trigonal nickel(II) antimonate (P-31m, No. 162), same cell size and shape as NiAs$_2$O$_6$
functional: PBEsol
arithmetic mean of the Voigt and Reuss shear moduli: 94.69 GPa
E$_{Hill}$: 257.8 GPa
C11: 501.0 GPa
C12: 337.8 GPa
C13: 226.7 GPa
C33: 334.9 GPa

monoclinic PtPdTe$_4$ (P2/m, No. 10)
functional: PBEsol
shortest Pt–neighbor distance in the first coordination shell: 2.681 Å
maximum distance from Pt to its first-shell neighbors: 2.696 Å

cubic barium ferroniobate (Fm-3m, No. 225)
functional: r²SCAN
magnetic moment per atom: 0.50 μ_B/atom

In2GaAlP4 (P1), P1 order with 58% unlike pairs
functional: HSE06
calculated energy gap: 2.09 eV
measured: Al0.25Ga0.25In0.5P (alloy, F-43m): band gap 2.25 eV (disordered alloy, at direct-indirect crossover composition)

orthorhombic CuHfTiBi$_3$ (Pmm2, No. 25)
functional: PET-OMat-S (machine-learned potential)
arithmetic mean of the Voigt and Reuss shear moduli: 34.27 GPa
E$_{Hill}$: 88.94 GPa
ν$_H$: 0.298
v$_L$ (polycrystal): 3.279 km s⁻¹
v$_t$ (polycrystal): 1.760 km s⁻¹
elastic-constant Debye temperature T$_D$: 205.9 K

orthorhombic La$_3$NbO$_7$ (Cmcm, No. 63), -1.2% equibiaxial strain in (001)
functional: PBEsol
energy difference ΔE with respect to the unstrained lattice: 3.516 meV atom⁻¹
mean in-plane stress σ$_∥$ (positive = tensile): -3.176 GPa

tetragonal Sr$_2$ZrRuO$_6$ (I4/m, No. 87), ε$_{biax}$ = +4.5% in the (001) plane, all other strains zero
functional: PBEsol
density of electronic states g(E) within roughly 0.2 eV on either side of the Fermi level: 0.283 states/eV per atom
spin polarisation of the electronic states near the Fermi level: -96.41 %
maximum local spin moment: 1.071 μB
energy difference ΔE with respect to the unstrained lattice: 56.22 meV atom⁻¹
mean in-plane stress σ$_∥$ (positive = tensile): 14.30 GPa

trigonal SnSi$_4$C$_5$ (P3m1, No. 156), +1.5% equibiaxial strain in (0001)
functional: PBEsol
electron band mass: 0.33 m0